Computed values

[r2SCAN] tetragonal GeP: average Bader volume of Ge = 15.6 Å3, average Bader volume of P = 20.1 Å3
[r2SCAN] monoclinic Ga2PdY2 (C2/m): average Bader volume of Y = 16.8 Å3, average Bader volume of Pd = 24.8 Å3, average Bader volume of Ga = 24.4 Å3
[r2SCAN] tetragonal AlSr8 (I4/mmm): average Bader volume of Sr = 44.5 Å3, average Bader volume of Al = 75.7 Å3
[r²SCAN+U] monoclinic Pu3NaK4O12 (C2/m): average Bader volume of K = 18.7 Å3, average Bader volume of Na = 8.6 Å3, average Bader volume of Pu = 13.5 Å3, average Bader volume of O = 15.6 Å3
[r2SCAN] monoclinic KBOF2 (P21/c): average Bader volume of K = 19.1 Å3, average Bader volume of B = 1.1 Å3, average Bader volume of O = 14.6 Å3, average Bader volume of F = 15.4 Å3
[r²SCAN+rVV10] AgSe3I (Pmna): average Bader volume of Ag = 21.6 Å3, average Bader volume of Se = 26.9 Å3, average Bader volume of I = 40.2 Å3
[r2SCAN] monoclinic In5S5Cl (P21/m): average Bader volume of In = 20.3 Å3, average Bader volume of S = 27.9 Å3, average Bader volume of Cl = 27.9 Å3
[r2SCAN] hexagonal InPtMg (P-62m): average Bader volume of Mg = 6.3 Å3, average Bader volume of Pt = 30.2 Å3, average Bader volume of In = 20.6 Å3
[r²SCAN+rVV10] NaPb2YBr8 (P2/m): average Bader volume of Na = 9.8 Å3, average Bader volume of Pb = 25.3 Å3, average Bader volume of Y = 14.9 Å3, average Bader volume of Br = 40.8 Å3
[r2SCAN] Pd8ZnSi2 (C2/m): average Bader volume of Pd = 16.2 Å3, average Bader volume of Zn = 11.9 Å3, average Bader volume of Si = 9.5 Å3
[r²SCAN+U] rhombohedral Ni15O16 (R-3m): average Bader volume of Ni = 8.2 Å3, average Bader volume of O = 10.3 Å3
[r2SCAN] MgMnB14 (Imma): average Bader volume of Mg = 5.8 Å3, average Bader volume of Mn = 8.4 Å3, average Bader volume of B = 7.9 Å3
[r2SCAN] cubic CaB12 (Fm-3m): average Bader volume of Ca = 10.7 Å3, average Bader volume of B = 7.9 Å3
[r2SCAN] tetragonal AmAlSrO4 (I4mm): average Bader volume of Sr = 15.0 Å3, average Bader volume of Al = 3.1 Å3, average Bader volume of Am = 17.3 Å3, average Bader volume of O = 12.6 Å3
[r2SCAN] rhombohedral NbHf3Sc3N8 (R-3m): average Bader volume of Sc = 9.0 Å3, average Bader volume of Hf = 10.8 Å3, average Bader volume of Nb = 9.5 Å3, average Bader volume of N = 13.9 Å3
[r2SCAN] trigonal IrTiBaO6 (P312): average Bader volume of Ba = 25.8 Å3, average Bader volume of Ti = 6.9 Å3, average Bader volume of Ir = 10.7 Å3, average Bader volume of O = 15.1 Å3
[r2SCAN] tetragonal InZnTi2 (P4/mmm): average Bader volume of Ti = 13.2 Å3, average Bader volume of Zn = 19.1 Å3, average Bader volume of In = 23.9 Å3
[r²SCAN+rVV10] Rb3Na3MgI8 (R-3m): average Bader volume of Rb = 29.7 Å3, average Bader volume of Na = 10.4 Å3, average Bader volume of Mg = 6.9 Å3, average Bader volume of I = 56.3 Å3
[r2SCAN] orthorhombic InAu14Cu (Amm2): average Bader volume of Cu = 12.3 Å3, average Bader volume of Au = 18.0 Å3, average Bader volume of In = 15.1 Å3
[r2SCAN] hexagonal Al12Pt7Sr2 (P-6): average Bader volume of Sr = 17.5 Å3, average Bader volume of Pt = 34.3 Å3, average Bader volume of Al = 7.3 Å3
[r2SCAN] orthorhombic IrRh5Hf2 (Pbam): average Bader volume of Hf = 11.5 Å3, average Bader volume of Rh = 15.9 Å3, average Bader volume of Ir = 17.9 Å3
[r2SCAN] trigonal Hf2ScN3 (P-3m1): average Bader volume of Sc = 8.9 Å3, average Bader volume of Hf = 11.0 Å3, average Bader volume of N = 12.7 Å3
[r²SCAN+U] xanthiosite (Ni3(AsO4)2) (P21/c): average Bader volume of Ni = 8.8 Å3, average Bader volume of As = 7.6 Å3, average Bader volume of O = 12.4 Å3
[r2SCAN] monoclinic Ag3AsF6Br2 (C2/m): average Bader volume of Ag = 22.0 Å3, average Bader volume of As = 5.1 Å3, average Bader volume of Br = 31.1 Å3, average Bader volume of F = 14.0 Å3
[r²SCAN+rVV10] orthorhombic PdFr2P (Amm2): average Bader volume of Fr = 40.8 Å3, average Bader volume of Pd = 27.3 Å3, average Bader volume of P = 33.6 Å3
[r2SCAN] Ta3WMn2 (P4/mmm): average Bader volume of Ta = 14.7 Å3, average Bader volume of W = 18.4 Å3, average Bader volume of Mn = 14.1 Å3
[r2SCAN] tetragonal Ir4HfY2Ge3 (P-4m2): average Bader volume of Y = 15.1 Å3, average Bader volume of Hf = 13.8 Å3, average Bader volume of Ir = 23.4 Å3, average Bader volume of Ge = 15.5 Å3
[r²SCAN+rVV10] MgCr2Te4 (Fd-3m): average Bader volume of Mg = 7.6 Å3, average Bader volume of Cr = 12.4 Å3, average Bader volume of Te = 40.3 Å3
[r2SCAN] Y3Rh2Pt (P4/mmm): average Bader volume of Y = 14.5 Å3, average Bader volume of Rh = 25.7 Å3, average Bader volume of Pt = 27.2 Å3
[r2SCAN] Sc2Ni2Ga (Immm): average Bader volume of Sc = 11.4 Å3, average Bader volume of Ni = 18.3 Å3, average Bader volume of Ga = 19.4 Å3
[r²SCAN+U] rhombohedral CoK6F8 (R-3m): average Bader volume of K = 19.2 Å3, average Bader volume of Co = 9.6 Å3, average Bader volume of F = 16.6 Å3
[r2SCAN] Fe2Mo Laves phase: average Bader volume of Mo = 15.7 Å3, average Bader volume of Fe = 11.7 Å3